Calculated properties

1. TaBeB [Pnma, #62]: DFT-PBE net magnetization 0.00 μB per atom
2. double perovskite strontium yttrium ruthenate: r²SCAN+rVV10 net magnetization 0.00 μB per atom
3. Li5CoN2 [P6/mmm]: DFT-r2SCAN theoretical density 2.30 g/cc, cohesive energy of the solid 3.19 eV per atom, DOS at E_F 0.03 per eV per atom
4. Pd₂AuHg [Fm-3m, #225]: DFT-PBE enthalpy of formation -0.17 eV per atom
5. Nb₂V₂O₇F₅ [P1, #1], transition: Curie: PBE+U fit to orders Curie-Weiss temperature from energy mapping -1 K
6. NiTeSe [P3m1, #156]: DFT-r2SCAN cell volume per atom 20.8 Å³/atom
7. Cr(OH)₃ [P31m, #157]: DFT-PBE theoretical density 2.91 g/cc, energy relative to competing phases 85 meV/atom, cohesive energy of the solid 4.19 eV per atom; vs experiment: Cr(OH)3 (amorphous): density = 2.9 g/cm³
8. Th₃Ni₃As₄ [I-43d, #220]: r²SCAN+rVV10 enthalpy of formation -1.19 eV per atom